First-principles data

Calculations on Cu substituting for Si at the coincidence interface of tetragonal WSi2(110) with Ta-terminated WC-type TaN(0001) (most stable site, one solute atom per 0.71 nm², matched at 4:9 surface cells, rotated by 0.2°, TaN strained by 3.1% and 2.3%) with r2SCAN meta-GGA (remark: an idealized interface, with no sites tried inside the TaN) yield a minimum Cu-Si distance from the solute of 2.39 Å, a minimum Cu-Ta distance from the solute of 2.67 Å, a minimum Cu-W distance from the solute of 2.72 Å, a q_Bader of the Cu solute of -0.32 e, a Hirshfeld spin moment of the Cu solute of 0.00 μB and a Voronoi volume of the Cu solute of 14.1 Å^3.